Calculated properties

[r2SCAN+rVV10] monoclinic Lu2WO6 (100)/hexagonal ZnO (11-20): ideal work of separation (W_sep) = 1.46 J/m², shortest nearest-neighbor distance across the interface = 2.04 angstrom, interface dipole = -1.14 eV
[r2SCAN+rVV10] monoclinic Co2Al9 (011)/fcc Al (110), coincidence cell 3: ideal work of separation (W_sep) = 2.14 J/m², shortest nearest-neighbor distance across the interface = 2.31 angstrom, interfacial contact potential = 0.0125 eV
[r2SCAN+rVV10] hexagonal Zn (0001)/rhombohedral KNdS2 (10-14) (remark: this method failed a lab check: work of separation): ideal work of separation (W_sep) = 0.716 J/m²
[r2SCAN+rVV10] Mo0.5W0.5S2/ZrSeS vdW heterojunction: binding energy per unit area = 15.8 meV/Å², d_int = 3.32 angstrom, interface dipole = -0.0535 eV
[DFT-r2SCAN] Y2Hf2N3 [R-3m] (remark: the magnetic order is undecided): total magnetic moment per atom = 0.1 Bohr magnetons per atom
[r2SCAN+rVV10] MgBr2/MoTe2 vdW heterojunction: binding energy per unit area = 11.8 meV/Å², d_int = 3.73 angstrom, interface dipole = -0.110 eV
[r2SCAN+rVV10] body-centered tetragonal In (101)/cubic LaMg (111), coincidence cell 3: ideal work of separation (W_sep) = 1.91 J/m², shortest nearest-neighbor distance across the interface = 3.02 angstrom, interfacial contact potential = 1.49 eV
[r2SCAN+rVV10] tetragonal PbTiO3 (100)/tetragonal Pb2ZrTiO6 (110) [perovskite (100)]: ideal work of separation (W_sep) = 2.43 J/m², shortest nearest-neighbor distance across the interface = 2.00 angstrom, interface dipole = 0.297 eV